Computed values

According to r2SCAN meta-GGA, Ti5CuZn2 (space group I4/mmm) has an electric field gradient Vzz at Cu of 0.64 ×10²¹ V/m², an asymmetry parameter η of the Cu EFG tensor of 0.00, a Cu NQCC (absolute value) of 3.43 MHz, a maximum copper nuclear quadrupole resonance (NQR) frequency of 1.71 MHz, an electric field gradient Vzz at Zn of -4.52 ×10²¹ V/m² and an asymmetry parameter η of the Zn EFG tensor of 0.00.
At the r2SCAN meta-GGA level, Y2MoRu3 (space group R-3m) shows an electric field gradient Vzz at Y of 3.78 ×10²¹ V/m², an asymmetry parameter η of the Y EFG tensor of 0.00, an electric field gradient Vzz at Mo of -2.21 ×10²¹ V/m², an asymmetry parameter η of the Mo EFG tensor of 0.00, a Mo NQCC (absolute value) of 1.18 MHz and a maximum molybdenum nuclear quadrupole resonance (NQR) frequency of 0.353 MHz.